Zn3WN4 [Pmn21]
functional: hybrid DFT (HSE06)
E_f: -0.29 eV atom⁻¹